Simulation summary

w-AlN, hafnium-vacancy pair (Hf_Al–V_N), charge 0, spin 1, about Cs symmetry, nucleus: N with 4 Al at 1.90 to 1.93 Å and 1 Hf at 2.90 Å, 2.9 Å from the atom with the most spin
functional: DD-PBE0 on HSE06 geometries
¹⁴N Fermi contact hyperfine constant: 10.8 MHz
axial part b of the ¹⁴N hyperfine interaction (A∥ = a_iso + 2b): 1.11 MHz
¹⁴N quadrupole coupling constant e²qQ/h: 0.59 MHz
spin density integrated over the atom's Voronoi cell: 0.061 electrons

O vacancy near the HfO2/SiO2/Si0.75Ge0.25(001) interface (Si0.75Ge0.25 strained to Si), 2.6 Å into the amorphous SiO2 from interface 1, the upper (001) face of Si0.75Ge0.25 against SiO2, total charge 0, reaction: among the atoms of Si-Si + HF, a step that breaks F-H and forms Hf-O, O-Hf, Si-H and Si-F
functional: HSE06 + transition-state theory with a kT/h prefactor
remark: one path at one site in one model; a more direct path may be much lower; not checked against measurements
common logarithm of the zero-point-corrected back-reaction rate in s⁻¹ at 125 °C: -43.4
common logarithm of the zero-point-corrected back-reaction rate in s⁻¹ at 400 °C: -20.2

amorphous In-Ga oxide (In:Ga = 3:1), O atom (bonded to 2 In and 1 Ga; to 3 In and 1 Ga without the defect; 3.21 Å from the defect) at an O vacancy (charge +2; the missing O was bonded to 4 In; nearest metals In at 2.2 Å, In at 2.4 Å, In at 2.7 Å, In at 2.7 Å and In at 3.3 Å)
functional: HSE06 on r2SCAN geometries
remark: such values missed their lab check; a learned potential made the glass; includes a lasting rearrangement of the glass
¹⁷O C_Q: -4.33 MHz

magnesium oxide MgO (#225), palladium atom occupying a magnesium lattice site, N↑ − N↓ equivalent to 1 μB at q = +1 and 2 μB at q = 0
functional: r2SCAN
remark: this method missed its lab check
trap level E_t − E_v (0/+): 1.61 eV
trap depth E_c − E_t (0/+): 4.08 eV

*CH3CH2I → *CH3CHI + *H on CH2CHCHCH2*-precovered Ru(0001), 2.0 CH2CHCHCH2* nm⁻², 1.02 nm² surface supercell
functional: harmonic transition-state theory on r2SCAN+rVV10//rev-vdW-DF2
remark: the same calculation in rev-vdW-DF2 missed its lab check on clean surfaces' barriers; only an estimate, as no saddle converged; further bonds break past the saddle
log₁₀ of the forward rate constant k_f (s⁻¹) at 200 °C: -0.7
log₁₀ of the forward rate constant k_f (s⁻¹) at 300 °C: 1.7
log₁₀ of the forward rate constant k_f (s⁻¹) at 400 °C: 3.4

joint attack of HF and H3O⁺ in water that cleaves the Ge–O bond of GeF3-OSiH3 (a molecular model of SiGe oxide), 3 more waters included explicitly, 1 mol dm⁻³ etchant with its components already associated, proceeds associatively
functional: PBE0-D3(BJ)/SMD//B3LYP-D4
remark: this method missed its lab check; the change with temperature is unreliable; the vibrations don't confirm a saddle
log10 of the per-bond transition state theory rate in s⁻¹ at 80 °C with 1 M preformed etchant complex: 6.2

BN (F-43m), recoiling B atom, bonded to 4 N, 184-atom cell at 0 K, kicked along [0.27 -0.77 1], 48° from pointing at a bonded neighbour, on a line that passes 0.6 Å from the B atom 2.5 Å ahead, one trajectory after a recoil of 117 eV
functional: r2SCAN
remark: not checked against measurements
max. PE over trajectory frames (perfect lattice taken as zero): 83.57 eV

Cu (#225), complex of two cobalt atoms replacing two copper atoms, 108-site supercell, 2.52 Å apart on lattice sites 2.53 Å apart, 4 shared host neighbours, parallel moments
functional: r2SCAN
remark: not checked against measurements; a lower filling of the d orbitals may be missing
energy of another magnetic state above this one, with antiparallel moments: 0.050 eV

alpha-quartz GeO2, hafnium-silicon pair (Hf_Ge–Si_Ge), charge +1, spin 1/2, about C1 symmetry, nucleus: O with 1 Si at 1.60 Å and 1 Ge at 1.76 Å, 2.53 Å from the atom with the most spin
functional: PBEsol on HSE06 geometries
remark: HSE06, which gave the structure, may spread the hole too far
¹⁷O Fermi contact term: -3.41 MHz
¹⁷O anisotropic HFCC A_aniso (A∥ = A_iso + 2A_aniso): -19.8 MHz
¹⁷O quadrupolar coupling constant C_Q: -6.00 MHz
spin density integrated over the atom's Voronoi cell: 0.126 electrons

fluorinated wurtzite ZnO(0001), with 5.6 bridging F per nm², recoil ejection of F from the surface, kick along the outward normal to the F atom, which has 3 F-Zn bonds to the surface and lies 0.01 Å below the highest atom, 1.08 nm² cell at 0 K, one trajectory after a recoil of 5.553 eV
functional: r2SCAN molecular dynamics
remark: the fragment may still share charge with the slab where its flight was stopped
pull-back force on F at 7.32 fs: 2.13 eV/Å
pull-back force on F at 15.45 fs: 2.26 eV/Å
pull-back force on F at 23.26 fs: 1.86 eV/Å
pull-back force on F at 34.26 fs: 1.08 eV/Å
pull-back force on F at 46.98 fs: 0.57 eV/Å

zinc blende GaSb (#216), silicon-tellurium pair (Si_Sb–Te_Sb), ground-state structure at each charge state q
functional: DD-r2SCAN
remark: not checked against measurements
lowest principal elastic dipole moment at charge 0 (positive sign: defect expands the lattice): -4.0 eV
middle principal value of the elastic dipole tensor P_ij at q = 0 (positive = expands the crystal): -4.0 eV
maximum eigenvalue of the elastic dipole tensor P_ij for q = 0 (positive = expansive): -3.7 eV

3C-SiC (F-43m), Cr on Si's site, charge +1, 1 unpaired electron, no free-carrier scattering, 1e20 defects/cm³
functional: r2SCAN + T-matrix and Boltzmann transport
remark: this method missed its lab check on dopants that give free carriers; leaves out scattering by the defect's spin or reorientation; may not be converged in the phonon mesh
LTC at 300 K with the defect modelled solely by its mass difference ΔM: 341 W/m·K

perovskite CaTiO3 with 2 Na for Ca and 2 Ta for Ti in 8 formula units, one quasi-random cell, stress-free
functional: LDA
remark: not checked against measurements; the perovskite cell's tilts and polarity may come from its cation order
relative energy ΔE referenced to 0.75 perovskite CaTiO3 and 0.25 perovskite NaTaO3: 41.8 meV per formula unit

protonolysis reaction GeH2Cl2(g) + H2(g) → GeH3Cl(g) + HCl(g)
functional: CCSD(T)//ωB97X-D3(BJ)
remark: the same calculation in ωB97M-V missed its lab check on activation energies; its basis overbinds saddles with such heavy atoms, so the barrier is probably too low
298 K activation enthalpy for the singlet channel measured from the separated-reactant asymptote: 213.3 kJ mol⁻¹

amorphous In-Ga oxide (In:Ga = 1:2), Ga atom (bonded to 4 O; 2.86 Å from the defect) at an O vacancy (charge +2; the missing O was bonded to 3 In and 1 Ga; nearest metals Ga at 2.3 Å, In at 2.3 Å, In at 2.4 Å, In at 2.7 Å and Ga at 2.9 Å)
functional: HSE06 on r2SCAN geometries
remark: such values missed their lab check; a learned potential made the glass
⁷¹Ga quadrupolar coupling constant C_Q: 22.2 MHz

Co(CH2CHCH2)(CO)3* → Co(CH2CHCH2)(CO)2* + CO* on the (100) face of CoSi, Co/Si-terminated, with 6.4 Cl nm⁻² preadsorbed, 1.56 nm² surface supercell
functional: harmonic transition-state theory on RPBE//rev-vdW-DF2
remark: the barrier may be too high, as the path starts above the reactants' lowest state; the saddle has no imaginary mode on a rigid slab; the surface itself rearranges; the layer rearranges into a higher form than its reference, and a lower one may exist; may be too fast, as any rise to the separated fragments isn't counted
decadic logarithm of the reactive sticking coefficient at 300 °C in the absence of blocking by the layer: -37.3

antipolar orthorhombic (Pbca) Hf0.5Zr0.5O2 with Sn on 6.25% of the cation sites, clamped to the polar phase's (001) plane at +2% biaxial strain, in its own lowest orientation, one quasi-random Hf15Zr15Sn2O64 cell
functional: LDA
remark: not checked against measurements
film energy relative to the polar orthorhombic phase (Pca2_1) film: -20.6 meV per formula unit

Mn-doped 4H-SiC (P6₃mc, 1.3×10²¹ cm⁻³, 2.78% of Si sites substituted), ordered neutral k-site dopants, 4 C neighbors, undoped-host lattice (r2SCAN), site sym. 3m, w/o SOC
functional: HSE06 on r2SCAN geometries
remark: not checked against measurements; another form is close in energy, and other methods may prefer it
calculated first moment of the lowest majority-spin in-gap impurity band above the VBM: 1.14 eV
calculated E_min(IB, majority spin) − E_VBM for the lowest in-gap impurity band: 0.88 eV
calculated lowest spin-majority gap impurity band, upper edge above the VBM: 1.86 eV
degree of filling of the lowest majority-spin impurity band in the forbidden gap: 75 %
share on Mn of the lowest majority-spin impurity band in the gap: 42 %
projection onto Mn's neighbours of the lowest-lying spin-majority in-gap impurity band: 30 %

interfacial diffusion of S at the Rh(111)/α-Al2O3(0001) coincidence interface with Al termination, commensurate 3:1 interface supercell, rotated 30°, Al2O3 strained -2.2%/-2.2%
functional: RPBE
remark: the same calculation in r2SCAN missed its lab check; an idealized interface; the cell's two interfaces act on each other across the thin layer
E_segr vs the solute in its ground-state site in bulk Rh (<0 = bound): -1.13 eV

α-Al2O3 (R-3c), C on Al's site next to Ca on Al's site, charge -3, spin 1/2, about C1 symmetry, nucleus: O with 4 Al at 1.85 to 1.99 Å, 2.39 Å from the atom with the most spin
functional: DD-PBE0 on HSE06 geometries
¹⁷O Fermi contact term: -21.9 MHz
¹⁷O anisotropic HFCC A_aniso (A∥ = A_iso + 2A_aniso): -5.15 MHz
¹⁷O quadrupolar coupling constant C_Q: 2.59 MHz
spin density integrated over the atom's Voronoi cell: 0.031 electrons

monoclinic Ga2O3, potassium atom occupying a gallium lattice site, charge -1, spin 1/2, on the Ga site with 6 O at a mean 2.00 Å, about C1 symmetry, nucleus: O with 2 Ga at 1.91 to 2.08 Å and 1 K at 2.35 Å, with the most spin
functional: HSE06
remark: this charge is never the stable one
p contribution to the site's PAW-sphere spin magnetisation: 0.677 electrons

Si(100)-(2×1), with one H on each dimer atom, Mn atom (in C7H9Mn; bonded to 5 C, and to Si of the surface) of the adsorbed product of the step Si-H* + Mn(EtCp)2 → Si-Mn(EtCp)* + EtCpH, coverage 0.85 per nm²
functional: HSE06 ΔSCF on r2SCAN+rVV10 geometries
remark: not checked against measurements; the free molecule's spin state is unsure; the product may have lower forms; less sure, as electrons probably drifted into a level that the hole pulls down; about the mean of a spin-split line; less sure for a transition metal in a compound
core-level Mn 2p3/2 binding-energy shift (relative to Mn bonded to 8 C in gaseous Mn(MeCp)(CO)3): -0.42 eV

amorphous In-Ga mixed oxide with a molar In-to-Ga ratio of 1:5, O atom (bonded to 3 Ga; 3.06 Å from the defect) at an O vacancy holding one H (charge +1; as H on metal; the missing O was bonded to 1 In and 2 Ga; nearest metals Ga at 2.0 Å, In at 2.1 Å, Ga at 3.0 Å, Ga at 3.1 Å and Ga at 3.6 Å)
functional: LAK on r2SCAN geometries
remark: such values missed their lab check; a learned potential made the glass
¹⁷O C_Q: 4.04 MHz

dissociation of adsorbed CH3CH2OH into adsorbed CH3CHOH and H on Cl-precovered Mo(110) (8.9 Cl atoms per nm²), 1.12 nm² surface supercell
functional: harmonic transition-state theory on r2SCAN+rVV10//rev-vdW-DF2
remark: the same calculation in rev-vdW-DF2 missed its lab check on clean surfaces' barriers; the layer rearranges into a higher form than its reference, and a lower one may exist; only an estimate, as no saddle converged
log₁₀ of the forward rate constant k_f (s⁻¹) at 200 °C: -2.9
log₁₀ of the forward rate constant k_f (s⁻¹) at 300 °C: -0.4
log₁₀ of the forward rate constant k_f (s⁻¹) at 400 °C: 1.4
decadic logarithm of the reactive sticking coefficient at 300 °C in the absence of blocking by the layer: -13.3

amorphous InGaZnO4 with no adsorbates or capping groups, etch step COF2(g) → COF (on 1 Ga and 1 O) + F (on 2 Zn), with the surface's O-Ga and In-O formed (COF2 breaking its C-F bond), 1.16 nm² supercell
functional: r2SCAN+rVV10
remark: one patch of a glass that a learned potential made; the saddle covers only a later part of the step; so low a frequency is only rough
lower limit on the imaginary-mode frequency ν_i at the saddle point: 62 cm⁻¹

the second intermediate in the aqueous cleavage of the Si-O bond of SiF3-OSi(OH)3 (a cluster model of SiO2) by HF, 1 further explicit water, etchant at 1 mol/L, associative path; at this point: adduct
functional: ωB97M-V/SMD//B3LYP-D4
remark: a structure keeps a stray imaginary mode
Si-O WBO (bond to leaving group): 0.42
intrinsic atomic orbital (IAO) charge on the Si center: 2.10 e
IAO atomic charge on the departing O atom: -0.87 e

Hf1 O4 Si1 (#141), silicon-titanium pair (Si_Hf–Ti_Hf), charge -1, spin 1/2, about Cs symmetry, nucleus: Si with 4 O at 1.63 to 1.65 Å, 3.12 Å from the atom with the most spin
functional: PBEsol on HSE06 geometries
remark: the isotropic part lacks core polarization
²⁹Si isotropic hyperfine coupling constant: -6.17 MHz
axial component b of the ²⁹Si hyperfine tensor (A∥ = a + 2b): -0.64 MHz

the aqueous cleavage of the Si-As bond of SiH2(OH)-AsH2 (a cluster model of arsenic-doped silicon) by F⁻ with NH4⁺, 3 further explicit waters, etchant at 1 mol/L, its parts already together, associative path
functional: ωB97M-V/C-PCM//B3LYP-D4
remark: this method missed its lab check
G(product complex) − G(separated reactants) at 25 °C: -36.9 kJ mol⁻¹

amorphous Ga-Zn mixed oxide with a molar Ga-to-Zn ratio of 5:1, O atom (bonded to 2 Ga and 1 Zn; 2.23 Å from the defect) at interstitial H (charge -1; as a hydroxyl; nearest metals Ga at 2.4 Å, Ga at 2.6 Å, Ga at 2.7 Å, Zn at 3.0 Å and Ga at 3.2 Å)
functional: r2SCAN
remark: such values missed their lab check; a learned potential made the glass; metals trap two of the electrons
¹⁷O C_Q: 4.48 MHz
EFG asymmetry parameter η: 0.58

vanadium aluminum carbide V2AlC (#194), indium atom occupying a vanadium lattice site
functional: RPBE on r2SCAN geometries
remark: not checked against measurements
heat of solution of indium (references: bulk In and bulk V): 4.02 eV

amorphous In-Zn mixed oxide with a molar In-to-Zn ratio of 5:1, O atom (bonded to 3 In at 2.12 to 2.27 Å), defect-free, melt-quenched sample 4
functional: r2SCAN
remark: such values missed their lab check; a learned potential made the glass
¹⁷O C_Q: 4.72 MHz
EFG asymmetry parameter η: 0.40

fluorinated (-111) face of monoclinic-phase HfO2 carrying 18.3 fluorine atoms per square nanometer, surface Hf atom (bonded to 7 O and F; 5.5 Å below the adsorbate-free surface's top heavy atom) beside intact adsorbed InMe3, coverage 0.76 × 10¹⁴ cm⁻²
functional: HSE06 ΔSCF on r2SCAN+rVV10 geometries
remark: its lab check passed, but had no case like this; the surface is metastable, as it has a lower form; partly dissociated, with a bond stretched by over 18%; at best metastable, as a reacted form is lower; a bond of the surface opens; less sure for a transition metal in a compound
Hf 4f7/2 CLS relative to the substrate component: 0.05 eV